DFT results

compound, space group, functional, result
TiNb2TaAl8, Cm, PET-OMAD-S (machine-learned potential), VRH shear modulus G 69.61 GPa; Young's modulus (Voigt–Reuss–Hill average) 176.0 GPa; highest phonon frequency at q = 0 for the cell used in the calculation 391.0 1/cm; energy relative to the composition-weighted average of Ti3TaAl8 and Nb3TaAl8 in their Cm forms -3.851 meV/atom
TiWAsP, Imm2, PET-OMAD-S (machine-learned potential), VRH shear modulus G 103.7 GPa; Young's modulus (Voigt–Reuss–Hill average) 260.6 GPa; Poisson's ratio from the Hill-averaged bulk and shear moduli 0.257; longitudinal wave speed cL in a polycrystal 5.859 km/s; transverse elastic wave velocity in the polycrystal 3.351 km/s; Debye temperature from elastic constants 447.7 K